Simulation summary

crystal; symmetry; case; functional; net unpaired spin on all aluminum atoms combined [electrons]; net unpaired spin on all nitrogen atoms combined [electrons]; net unpaired spin on all oxygen atoms combined [electrons]
alpha-Al2O3; R-3c; interstitial N, charge 0, spin 1/2, about C1 symmetry; PBEsol on HSE06 geometries; 0.05; 0.44; 0.51